HfZrSnSe6, two-dimensional (2D) nanosheet by HSEsol -> electron affinity 5.61 eV